DFT results

Task: estimate the rev-vdW-DF2//r2SCAN+rVV10 result for the reaction O-H* + Ru(EtCp)2 → O-Ru(EtCp)* + EtCpH (Ru(EtCp)2 = bis(ethylcyclopentadienyl)ruthenium) at a full inhibitor layer of butyltrihydroxysilane (bound by Si(nBu)(OH)3 + H* → SiC4H11O2* + H2O; 2.8 per nm²) on amorphous SiO2 surface with an OH density of 4.1 nm⁻² (1.45 nm² cell) (remark: not checked against measurements; one patch of a glass that a learned potential made; the slab has a lower form).
Answer: reaction energy with the products still adsorbed, referenced to the separated reactants 1.68 eV and overall energy change of reaction from isolated reactants to isolated products 1.74 eV

Task: estimate the optB88-vdW//rev-vdW-DF2 result for the loss of one H atom from adsorbed CH2N to the Mo(321) surface, leaving HCN* and H* (remark: the same calculation in rev-vdW-DF2 missed its lab check).
Answer: reaction barrier measured from the adsorbed reactant 0.72 eV

Task: estimate the LAK + Landauer transport result for the fcc Cu(111) / bcc Mo(110) junction (listed from the bottom up, matched at 10:8 surface cells, strained by up to 0.9%, each crystal's close-packed rows turned from the last one's by 6°) (remark: the same calculation in r2SCAN missed its lab check; an idealized interface).
Answer: AR 1.53 fΩ m², average reflection probability R 63.1 % and Landauer conductance per unit area 0.4110 ×10¹⁵ S/m²

Task: estimate the LAK on r2SCAN geometries result for an O atom (bonded to 2 Ga; to 1 In and 2 Ga without the defect; 1.55 Å from the defect) at interstitial H (charge -1; as a hydroxyl; nearest metals Ga at 2.3 Å, Zn at 2.5 Å, Ga at 2.7 Å, Ga at 2.8 Å and Zn at 3.0 Å) in InGaZnO4 in a low-density amorphous state at 4.75 g/cm³ (remark: such values missed their lab check; a learned potential made the glass; it may ionize in a larger cell; metals trap two of the electrons, and in HSE06 such forms are almost never as stable as charge +1; includes a lasting rearrangement of the glass).
Answer: ¹⁷O quadrupole coupling C_Q (eQV_zz/h) -4.73 MHz

Task: estimate the r2SCAN ΔSCF on r2SCAN+rVV10 geometries result for a Br atom (bonded to 3 Ru of the surface; one of 3 alike) of reacted SiBr4 (split into BrSi (on Ru) and 3 × Br (on Ru)) on adsorbate-free Ru(0001) (coverage 0.99 per nm²) (remark: its lab check passed, but had no case like this; other products may be lower).
Answer: EB(Br 3d5/2) (EF = 0, calibrated to one experimental line) 69.25 eV

Task: estimate the DFT (PBEsol) result for Gd-doped layered hexagonal Al0.67Sc0.33N (16.7% of cation sites, layers held flat) (stress-free, one quasi-random Al24Sc16Gd8N48 cell) (remark: not checked against measurements).
Answer: energy above the wurtzite phase 79.4 meV per formula unit

Task: estimate the optB88-vdW//rev-vdW-DF2 result for the elementary step Al(CH2CHCH2)Cl* → Al(CH2CHCH2)* + Cl* at the Al/Ir-terminated (110) surface of IrAl (remark: this method puts whole depositions too far uphill).
Answer: surface reaction energy ΔE, each adsorbate in its own cell 0.80 eV

Q: What does r2SCAN+rVV10 give for InCl3 on clean Cu(111) (coverage 1.14 per nm², reacted: split into InCl (on Cu) and 2 × Cl (on Cu), 2 In-Cl bonds opened) (remark: this method missed its lab check; counts from the monomer, though the vapour can be largely dimers; other products may be lower)?
A: The adsorption energy of the reacted state relative to the gas-phase molecule (negative if exothermic) is -3.05 eV.

Q: What does DD-r2SCAN give for a substitutional molybdenum impurity at the hafnium site in m-HfO2 (net spin 0 μB at charge +2 and 1 μB at charge +1) (remark: the host also self-traps holes; such barriers missed their lab check, and real ones can be far lower)?
A: The ΔEb for hole capture, q = +1 (classical, from potential energy curves along the configuration coordinate) is 0.54 eV and the hole capture barrier from Marcus theory (initial charge state +1) is 0.41 eV.

Task: estimate the hybrid DFT (HSE06) result for a complex of platinum at a substitutional site and carbon at a substitutional site in diamond cubic Si (Fd-3m, cubic) (charge -1, spin 1/2, about Cs symmetry, nucleus: Pt with 1 C at 2.19 Å and 3 Si at 2.34 to 2.40 Å, part of the defect and with the most spin) (remark: transition-metal guests' couplings missed their lab check; much of the isotropic part may be the PAW potential's error; the orbital term is left out, and may be large).
Answer: ¹⁹⁵Pt isotropic hyperfine constant -288 MHz

Q: What does HSE06 ΔSCF on r2SCAN geometries give for Si on Zr's site next to interstitial H in monoclinic ZrO2 (P21/c) (charge -1, atom: O with 1 Si at 1.63 Å and 2 Zr at 2.12 to 2.22 Å, 1.6 Å from the defect) (remark: such values missed their lab check)?
A: The O 1s BE shift referenced to the same crystallographic site in the pristine host is 0.97 eV and the O 1s BE shift referenced to the mean over O sites in the pristine host is 0.72 eV.

Task: estimate the RPBE on rescaled rev-vdW-DF2 geometries result for I in place of one Si atom in the top plane of the Si-terminated MnP-type RhSi(011) surface (axes b < a < c, I relaxes off the site) (remark: the same calculation in rev-vdW-DF2 missed its lab check on pure metals; reference state: a whole plane shifted sideways, so it may depend on the slab's size).
Answer: energy of segregation from the corresponding site 4.2 Å deep to this site (negative if favorable) -3.28 eV

Q: What does DFT (r2SCAN) give for an O atom (bonded to 1 Ga and 2 Zn; 2.64 Å from the defect) at interstitial H (charge +1; as a hydroxyl; nearest metals Zn at 2.5 Å, Zn at 2.5 Å, In at 2.5 Å, Ga at 2.8 Å and Ga at 2.8 Å) in amorphous In-Ga-Zn oxide (In:Ga:Zn = 4:2:3) (remark: such values missed their lab check; a learned potential made the glass)?
A: The ¹⁷O quadrupole coupling C_Q (eQV_zz/h) is 4.06 MHz and the quadrupolar asymmetry is 0.52.

Q: What does LAK on r2SCAN geometries give for an O atom (bonded to 3 Ga; 3.77 Å from the defect) (the higher in coupling of 2 such) at interstitial H (charge +1; as a hydroxyl; nearest metals Ga at 2.5 Å, Ga at 2.7 Å, Ga at 2.8 Å, Ga at 2.8 Å and Ga at 2.8 Å) in am-Ga2O3 (remark: such values missed their lab check; a learned potential made the glass)?
A: The ¹⁷O quadrupole coupling C_Q (eQV_zz/h) is 5.89 MHz.

Q: What does RPBE give for W_4 on F-terminated TiN(111), F filling every site of the next N layer (lowest form found, unreacted with the surface) (remark: the same calculation in r2SCAN+rVV10 missed its lab check; a larger cell may hold a lower, longer shape; rests on an intact structure that is metastable against reacting with the surface; a lower structure may have been missed; an idealized termination)?
A: The binding energy per atom relative to isolated adatoms (positive = bound) is 3.59 eV, the reaction energy for cluster(N) → cluster(N−1) + isolated adatom, all adsorbed is 5.05 eV, the excess energy per atom relative to the bulk metal is 4.03 eV, the binding energy per atom relative to free atoms (positive = bound) is 3.62 eV and the energy required to break up into separate 2- and 2-atom clusters on the surface is 5.53 eV.

Q: What does PBEsol on HSE06 geometries give for a complex of hydrogen at an interstitial site and hydrogen at an interstitial site in rutile (TiO2) (charge 0, spin 1, about C1 symmetry, nucleus: Ti with 6 O at 1.98 to 2.04 Å, with the most spin)?
A: The N↑ − N↓ in the atom's Voronoi cell is 0.390 electrons.

Q: What does r2SCAN+rVV10 give for SiPh(OMe)3 adsorbed on amorphous Al2O3 with 7.2 OH per nm² (coverage 0.45 per nm², intact) (remark: one small patch, and a learned potential made the glass; the surface is metastable, as it has a lower form)?
A: The shortest O_ads–Al_surf bond distance is 2.03 Å, the shortest donor-H-to-acceptor distance in O-H···O hydrogen bonds from the surface is 1.74 Å, the largest change in d(Si–O) from the free to the adsorbed molecule is 0.066 Å and the largest change in d(C–O) from the free to the adsorbed molecule is 0.048 Å.

Task: estimate the ωB97M-V//ωB97X-D3(BJ) result for gas-phase elimination of an atomic hydrogen anion from CH2SH⁻ to leave HSCH (parent molecule: sulfanylmethyl radical) (remark: not checked against measurements).
Answer: D(0 K) 3.49 eV

Task: estimate the DD-PBE0 on HSE06 geometries result for a substitutional chlorine impurity at the carbon site in 4H-SiC (4H polytype, charge +2, spin 1/2, on the hexagonal site of C, about Cs symmetry).
Answer: summed spin population Σρ(C) 0.27 electrons, summed spin population Σρ(Cl) 0.02 electrons and summed spin population Σρ(Si) 0.71 electrons

Task: estimate the LDA on r2SCAN+rVV10 geometries result for Gd in place of Hf paired with a vacancy of O at the 180° domain wall on (010) in polar orthorhombic (Pca21) Hf0.5Zr0.5O2 (with the tetragonal pattern reversed and the polar layers in register, which is locally Pbca, cations ordered in planes that alternate along c, charge +1, defect at (0, 0, 0) and (0.25, -0.25, -0.25) of the non-polar parent's cell, 3-fold O site, one defect per 53 Å² of wall) (remark: not checked against measurements; the defect partly reverses its neighbours; the defect changes its form as the wall passes; a layer can be half reversed, so the wall's places are only nominal; the defect's form is only metastable; uncorrected for its images' field, which can attract the wall).
Answer: defect binding energy at the domain wall, where positive values favor binding -0.052 eV

Task: estimate the PW6B95-D3(BJ)//ωB97X-D3(BJ) result for the gas-phase ligand exchange Ir(CH2CHCH2)(CO)3 + AlH3 → IrH(CO)3 + AlH2(CH2CHCH2) (remark: not checked against measurements).
Answer: 298 K reaction enthalpy -21.7 kJ/mol

Q: What does ωB97M-V//ωB97X-D3(BJ) give for gaseous Zn(NHtBu) (name: (tert-butylamido)zinc) (remark: not checked against measurements)?
A: The first vertical ionization energy is 7.59 eV, the E(neutral) − E(anion) with both at the neutral equilibrium geometry is 1.12 eV, the adiabatic electron affinity (AEA) is 1.30 eV and the VDE of the anion is 1.55 eV.

Task: estimate the DD-PBE0 on r2SCAN+rVV10 geometries result for SrTiO3 perovskite ((111) film clamped to the lattice of SrMoO3, space group Cc) (remark: not checked against measurements; functionals give different space groups).
Answer: calculated Eg 3.57 eV

Task: estimate the ωB97M-V//ωB97X-D3(BJ) result for the gas-phase dissociative ionization e⁻ + 4-NCC6H4NH2 → C6H6N⁺ (SMILES Nc1cc[c]cc1) + CN + 2 e⁻ (parent molecule: 4-aminobenzonitrile).
Answer: 0 K thermochemical threshold energy 13.74 eV

Q: What does r2SCAN+rVV10 give for the reaction In-O + HF → In-F + H-O of one molecule with one In-O bond in In2O3 in non-crystalline form (at one 2.05 Å bond picked for a low product, with the attacked In bonded to 5 O, and the leaving O to 3 In at angles of 100° and 141° to the bond) (remark: this method missed its lab check on reaction energies; a learned potential made the glass; other bonds change too; the search is unsure in glasses with a metal; the molecule falls apart with no barrier; the attacked bond doesn't fully break)?
A: The reaction Gibbs energy at 25 °C and 1 bar partial pressure of each gas is -0.94 eV, the reaction Gibbs energy at 400 °C and 1 bar partial pressure of each gas is -0.33 eV and the reaction Gibbs energy at 900 °C and 1 bar partial pressure of each gas is 0.45 eV.

Q: What does HSE06 on r2SCAN+rVV10 geometries give for Ca-doped wurtzite ZnO with Ca on 8.33% of cation sites ((0001) film at +1% biaxial strain, one quasi-random Zn44Ca4O48 cell) (remark: this method missed its lab check)?
A: The calculated Eg (counting any defect levels) is 2.79 eV.

Q: What does hybrid DFT (HSE06) give for regular Hf–O bond near the interface between amorphous InGaZn4O7 and amorphous HfO2 on top of it (0.9 Å into the amorphous HfO2 from interface 1, total charge 0, reaction: Hf-O + H2 → Hf-H + H-O) (remark: one path at one site in one model; an end point may not be fully relaxed; the path dips below its start; not checked against measurements)?
A: The initial-state energy relative to the isolated neutral site and gas-phase H2 is 1.67 eV.

Q: What does transition-state theory on CCSD(T)//PBE0-D3(BJ) give for the gas-phase reaction SiEt(OMe)3 → SiH(OMe)3 + C2H4 (remark: not checked against measurements)?
A: The log10 of the HPL rate constant k∞ in s⁻¹ at 200 °C is -26.9, the log10 of the HPL rate constant k∞ in s⁻¹ at 300 °C is -20.0 and the log10 of the HPL rate constant k∞ in s⁻¹ at 400 °C is -15.1.

Q: What does scalar-relativistic MP2 give for an isolated pair of neutral Cl and Tl atoms (lowest electronic state found, relative to the separate atoms) (remark: not checked against measurements)?
A: The pair potential V(r) at r = 0.45 Å is 2686.4 eV, the pair potential V(r) at r = 0.5 Å is 1957.7 eV, the pair potential V(r) at r = 0.6 Å is 1111.9 eV, the pair potential V(r) at r = 0.7 Å is 661.7 eV, the pair potential V(r) at r = 0.8 Å is 398.9 eV and the pair potential V(r) at r = 0.9 Å is 246.3 eV.

Task: estimate the hybrid DFT (HSE06) result for a native phosphorus interstitial in zinc blende InP (charge 0, spin 1/2, about Cs symmetry, nucleus: P with 4 In at 2.53 to 2.56 Å, 4.93 Å from the atom with the most spin, mean of 2 alike) (remark: the isotropic part lacks core polarization).
Answer: eigenvalue of A(³¹P) closest to zero 55.4 MHz, ³¹P hyperfine parameter Ayy (principal value of intermediate magnitude) 55.7 MHz and strongest principal phosphorus-31 hyperfine coupling 83.2 MHz

Task: estimate the LAK on r2SCAN geometries result for an In atom (neighbours O at 2.05, 2.24, 2.26, 2.29 and 2.57 Å; nearest metal Ga at 2.90 Å; 1.96 Å from the defect) with the most spin in its sphere at an O vacancy (charge +1; the missing O was bonded to 3 In; nearest metals In at 2.0 Å, In at 2.2 Å, In at 2.8 Å, Ga at 3.3 Å and Ga at 3.9 Å) in amorphous InGaZnO_x (In/Ga/Zn molar ratio 1/2/1) (remark: not checked against measurements; a learned potential made the glass; the isotropic part lacks core polarization; this form is never the stable one in HSE06).
Answer: ¹¹⁵In Fermi contact hyperfine coupling 2821 MHz, principal value of A(¹¹⁵In) with the smallest magnitude 2750 MHz, middle eigenvalue of the In-115 hyperfine matrix (ordered by magnitude) 2757 MHz and A_max(¹¹⁵In) (hyperfine principal value of largest magnitude) 2955 MHz

Q: What does CCSD(T)//ωB97X-D3(BJ) give for gaseous Ni(CO)(PH3) (name: carbonyl(phosphine)nickel) (remark: not checked against measurements; a large triples correction; an electronic state is unsure)?
A: The first vertical ionization energy is 7.19 eV.